Calculated properties

r²SCAN (our DFT code, on VASP's structure, k points: 4) predicts that antimony incorporated in the film on the silicon site surrounded by 1 titanium and 3 silicon atoms (site 1) in sample 10 of silicon contacted with amorphous Ti₀.₅₀Si₀.₅₀ has a ΔE_seg (bulk reference) of -0.67 eV and a ΔΦ_Bn of -0.071 eV.